Simulation summary

[LAK on r2SCAN geometries] amorphous In-Ga-Zn-O (In:Ga:Zn = 4:1:1), O atom (bonded to 2 In, 1 Ga and 1 Zn; 3.23 Å from the defect) at an O vacancy (charge 0; the missing O was bonded to 2 In and 1 Ga; nearest metals In at 1.3 Å, In at 1.9 Å, Ga at 2.6 Å, Zn at 3.1 Å and In at 3.9 Å) (remark: such values missed their lab check; a learned potential made the glass): ¹⁷O C_Q = 2.64 MHz
[r2SCAN] amorphous In-Ga-Zn-O (In:Ga:Zn = 1:3:6), O atom (bonded to 2 Ga and 1 Zn; 1.76 Å from the defect) at interstitial H (charge -1; as a hydroxyl; nearest metals Zn at 2.4 Å, Ga at 2.4 Å, Zn at 2.5 Å, Zn at 2.6 Å and Ga at 2.6 Å) (remark: such values missed their lab check; a learned potential made the glass; metals trap two of the electrons, and in HSE06 such forms are almost never as stable as charge +1; includes a lasting rearrangement of the glass): ¹⁷O C_Q = 4.93 MHz, quadrupole asymmetry parameter η = 0.55
[r2SCAN] amorphous gallium zinc oxide with an atomic Ga:Zn ratio of 5:1, O atom (bonded to 3 Ga; 3.25 Å from the defect) at interstitial H (charge -1; as a hydroxyl; nearest metals Ga at 2.5 Å, Ga at 2.8 Å, Ga at 2.8 Å, Ga at 2.8 Å and Zn at 3.2 Å) (remark: such values missed their lab check; a learned potential made the glass; metals trap two of the electrons): ¹⁷O C_Q = 6.03 MHz, quadrupole asymmetry parameter η = 0.33
[LAK on r2SCAN geometries] amorphous In-Ga oxide (In:Ga = 3:1), O atom (bonded to 4 In; 2.67 Å from the defect) (the lower in coupling of 2 such) at an O vacancy holding two H (charge 0; as two H on metals; the missing O was bonded to 3 In and 1 Ga; nearest metals In at 2.1 Å, Ga at 2.2 Å, In at 2.3 Å, In at 2.4 Å and In at 3.3 Å) (remark: such values missed their lab check; a learned potential made the glass): ¹⁷O C_Q = 2.00 MHz
[r2SCAN] amorphous indium gallium oxide with an atomic In:Ga ratio of 1:1, O atom (bonded to 1 In and 2 Ga; 3.93 Å from the defect) at interstitial H (charge -1; as a hydroxyl; nearest metals Ga at 2.3 Å, Ga at 2.5 Å, In at 2.6 Å, Ga at 2.6 Å and In at 2.9 Å) (remark: such values missed their lab check; a learned potential made the glass; metals trap two of the electrons, and in HSE06 such forms are almost never as stable as charge +1; includes a lasting rearrangement of the glass): ¹⁷O C_Q = 5.56 MHz, quadrupole asymmetry parameter η = 0.12
[LAK on r2SCAN geometries] amorphous gallium zinc oxide with an atomic Ga:Zn ratio of 1:5, O atom (bonded to 1 Ga and 3 Zn; 3.87 Å from the defect) at an O vacancy (charge 0; the missing O was bonded to 1 Ga and 3 Zn; nearest metals Ga at 1.5 Å, Zn at 1.6 Å, Zn at 2.7 Å, Zn at 2.8 Å and Zn at 3.1 Å) (remark: such values missed their lab check; a learned potential made the glass): ¹⁷O C_Q = 2.72 MHz
[HSE06 on r2SCAN geometries] amorphous In-Ga-Zn-O (In:Ga:Zn = 3:2:1), O atom (bonded to 2 In and 1 Ga at 1.90 to 2.20 Å), defect-free, quenched sample 7 (remark: such values missed their lab check; a learned potential made the glass; the sign means little, as η is near 1): ¹⁷O C_Q = 5.43 MHz
[LAK on r2SCAN geometries] amorphous Ga-Zn oxide (Ga:Zn = 1:1), O atom (bonded to 1 Ga and 3 Zn; 2.52 Å from the defect) at an O vacancy holding one H (charge +1; as H on metal; the missing O was bonded to 2 Ga and 2 Zn; nearest metals Ga at 1.8 Å, Ga at 2.1 Å, Zn at 2.4 Å, Zn at 2.4 Å and Zn at 3.5 Å) (remark: such values missed their lab check; a learned potential made the glass): ¹⁷O C_Q = -3.44 MHz
[r2SCAN] amorphous In-Ga-Zn-O (In:Ga:Zn = 1:2:1), O atom (bonded to 3 Ga; 3.50 Å from the defect) at interstitial H (charge +1; as a hydroxyl; nearest metals Ga at 2.4 Å, Ga at 2.8 Å, Ga at 2.8 Å, Zn at 2.8 Å and Ga at 2.9 Å) (remark: such values missed their lab check; a learned potential made the glass; includes a lasting rearrangement of the glass): ¹⁷O C_Q = 4.62 MHz, quadrupole asymmetry parameter η = 0.58
[LAK on r2SCAN geometries] amorphous In-Ga-Zn oxide (In:Ga:Zn = 1:1:4), O atom (bonded to 1 In and 3 Zn; 3.04 Å from the defect) at an O vacancy with one H 2.9 Å away (charge -1; as H on metal; the missing O was bonded to 4 Zn; the metals nearest to the vacant site are Zn at 1.1 Å, Zn at 1.6 Å, Zn at 2.2 Å, Zn at 3.2 Å and Zn at 3.3 Å) (remark: such values missed their lab check; a learned potential made the glass; metals trap two of the electrons, and in HSE06 such forms are almost never as stable as charge +1; includes a lasting rearrangement of the glass): ¹⁷O C_Q = 2.57 MHz
[LAK on r2SCAN geometries] amorphous indium gallium oxide with an atomic In:Ga ratio of 1:2, O atom (bonded to 3 Ga; 3.89 Å from the defect) at an O vacancy with one H 3.6 Å away (charge -1; as H on metal; the missing O was bonded to 1 In and 2 Ga; the metals nearest to the vacant site are In at 1.5 Å, Ga at 1.7 Å, In at 2.5 Å, Ga at 3.0 Å and Ga at 3.3 Å) (remark: such values missed their lab check; a learned potential made the glass; metals trap two of the electrons, and in HSE06 such forms are almost never as stable as charge +1): ¹⁷O C_Q = 5.56 MHz
[r2SCAN] amorphous Ga2O3, O atom (bonded to 2 Ga; 2.78 Å from the defect) at interstitial H (charge -1; as H on metal; nearest metals Ga at 1.6 Å, Ga at 2.0 Å, Ga at 3.1 Å, Ga at 3.6 Å and Ga at 3.6 Å) (remark: such values missed their lab check; a learned potential made the glass; usually not the lowest form at this charge; the sign means little, as η is near 1): ¹⁷O C_Q = -4.70 MHz, quadrupole asymmetry parameter η = 0.90
[HSE06 on r2SCAN geometries] amorphous In-Ga-Zn-O (In:Ga:Zn = 1:4:1), O atom (bonded to 3 Ga at 1.85 to 2.09 Å) (the lower in coupling of 2 such), defect-free, quenched sample 8 (remark: such values missed their lab check; a learned potential made the glass): ¹⁷O C_Q = 4.01 MHz
[HSE06 on r2SCAN geometries] amorphous In-Ga-Zn oxide (In:Ga:Zn = 2:3:1), O atom (bonded to 2 In and 1 Ga; 2.55 Å from the defect) at an O vacancy (charge 0; the missing O was bonded to 3 In and 1 Ga; nearest metals In at 1.7 Å, In at 2.3 Å, Ga at 2.5 Å, Ga at 2.8 Å and In at 2.8 Å) (remark: such values missed their lab check; a learned potential made the glass): ¹⁷O C_Q = 4.83 MHz
[HSE06 on r2SCAN geometries] amorphous In-Ga-Zn-O (In:Ga:Zn = 1:3:2), O atom (bonded to 2 In and 1 Ga; 2.61 Å from the defect) at an O vacancy (charge +2; the missing O was bonded to 2 Ga and 1 Zn; nearest metals Ga at 2.0 Å, Zn at 2.2 Å, Ga at 2.2 Å, Ga at 2.9 Å and Ga at 2.9 Å) (remark: such values missed their lab check; a learned potential made the glass): ¹⁷O C_Q = 5.19 MHz
[r2SCAN] amorphous In-Ga-Zn-O (In:Ga:Zn = 1:1:2), O atom (bonded to 2 In and 2 Zn; 2.88 Å from the defect) at an O vacancy holding one H (charge +1; as H on metal; the missing O was bonded to 1 Ga and 3 Zn; nearest metals Zn at 1.8 Å, Zn at 1.8 Å, Zn at 2.2 Å, Ga at 2.7 Å and Zn at 3.3 Å) (remark: such values missed their lab check; a learned potential made the glass): ¹⁷O C_Q = 1.62 MHz, quadrupole asymmetry parameter η = 0.30
[LAK on r2SCAN geometries] amorphous indium zinc oxide with an atomic In:Zn ratio of 1:2, O atom (neighbours Zn at 1.93 Å (which has 3 O), Zn at 1.96 Å (4 O), Zn at 1.98 Å (4 O), In at 2.25 Å (6 O); 2.52 Å from the defect) at interstitial H (charge -1; as H on metal; nearest metals Zn at 1.9 Å, In at 1.9 Å, Zn at 1.9 Å, Zn at 3.2 Å and Zn at 3.2 Å) (remark: such values missed their lab check; a learned potential made the glass; usually not the lowest form at this charge; includes a lasting rearrangement of the glass): ¹⁷O C_Q = -1.49 MHz, quadrupole asymmetry parameter η = 0.26
[LAK on r2SCAN geometries] amorphous indium zinc oxide with an atomic In:Zn ratio of 2:1, O atom (neighbours Zn at 1.94 Å (which has 4 O), In at 2.05 Å (4 O), In at 2.10 Å (5 O); 3.28 Å from the defect) at an O vacancy holding one H (charge +1; as H on metal; the missing O was bonded to 1 In and 2 Zn; nearest metals Zn at 1.9 Å, In at 1.9 Å, Zn at 2.4 Å, In at 3.4 Å and In at 3.5 Å) (remark: such values missed their lab check; a learned potential made the glass; the sign means little, as η is near 1): ¹⁷O C_Q = -3.02 MHz, quadrupole asymmetry parameter η = 0.98
[r2SCAN] amorphous indium zinc oxide with an atomic In:Zn ratio of 1:3, O atom (bonded to 4 Zn; 2.48 Å from the defect) at two interstitial H from a split H2 (charge 0; as one H on metal and a hydroxyl; the metals nearest to either H are Zn at 1.6 Å, Zn at 2.3 Å, Zn at 2.4 Å, Zn at 2.4 Å and Zn at 2.6 Å) (remark: such values missed their lab check; a learned potential made the glass): ¹⁷O C_Q = -1.08 MHz, quadrupole asymmetry parameter η = 0.61
[r2SCAN] amorphous indium gallium oxide with an atomic In:Ga ratio of 1:5, O atom (neighbours Ga at 1.83 Å (which has 4 O), Ga at 1.88 Å (4 O), Ga at 1.92 Å (4 O); 2.42 Å from the defect) at an O vacancy (charge +2; the missing O was bonded to 3 Ga; nearest metals Ga at 2.2 Å, Ga at 2.6 Å, Ga at 2.9 Å, Ga at 3.1 Å and Ga at 3.1 Å) (remark: such values missed their lab check; a learned potential made the glass): ¹⁷O C_Q = 6.31 MHz, quadrupole asymmetry parameter η = 0.43
[r2SCAN] amorphous indium zinc oxide with an atomic In:Zn ratio of 5:1, O atom (bonded to 4 In at 2.05 to 2.47 Å) (the higher in coupling of 2 such), defect-free, quenched sample 7 (remark: such values missed their lab check; a learned potential made the glass): ¹⁷O C_Q = -3.29 MHz, quadrupole asymmetry parameter η = 0.75
[HSE06 on r2SCAN geometries] amorphous In-Ga oxide (In:Ga = 2:1), O atom (bonded to 4 In; 3.88 Å from the defect) at interstitial H (charge +1; as a hydroxyl; nearest metals Ga at 2.3 Å, In at 2.4 Å, Ga at 2.6 Å, In at 3.0 Å and In at 3.4 Å) (remark: such values missed their lab check; a learned potential made the glass): ¹⁷O C_Q = 2.30 MHz
[r2SCAN] amorphous In-Ga-Zn-O (In:Ga:Zn = 10:1:1), O atom (bonded to 3 In; 3.51 Å from the defect) at interstitial H (charge +1; as a hydroxyl; nearest metals Zn at 2.5 Å, In at 2.8 Å, In at 2.9 Å, In at 2.9 Å and In at 3.0 Å) (remark: such values missed their lab check; a learned potential made the glass): ¹⁷O C_Q = 3.50 MHz, quadrupole asymmetry parameter η = 0.82
[LAK on r2SCAN geometries] amorphous In-Ga-Zn-O (In:Ga:Zn = 5:1:3), O atom (bonded to 4 In; 3.54 Å from the defect) at interstitial H (charge -1; as a hydroxyl; nearest metals In at 2.5 Å, In at 2.6 Å, In at 2.6 Å, Ga at 2.7 Å and Zn at 3.0 Å) (remark: such values missed their lab check; a learned potential made the glass; it may ionize in a larger cell; metals trap two of the electrons, and in HSE06 such forms are almost never as stable as charge +1): ¹⁷O C_Q = 2.98 MHz